Calculated properties

We ran MACE-MPA-0 (machine-learned potential) on a substitutional W impurity at the Cr site ($\mathrm{W_{Cr}}$) (6-fold site) in eta-carbide Cr$_{3}$Nb$_{3}$C (1 in 12) and found that its energy of substitution is 0.11 eV.
We ran PET-MAD-S 1.6+D3(BJ) (machine-learned potential) on Sc substituting for Zn in LiNbO3-type ZnSnO3 (space group R3c) (1 in 8) and found that its energy of substitution is -4.90 eV.